DFT results

| compound | space group | case | method | computed energy band gap [eV] | experiment |
|---|---|---|---|---|---|
| Pd2Co2SeSTe2 | P3m1 | - | DFT (PBE) | 0.00 | - |
| 14H-SiC | No. 156 | -3.6% biaxial strain in the (0001) plane, other dimensions held | GFN1-xTB (tight binding) | 2.02 | unstrained SiC (phase not stated): band gap 3.2 eV |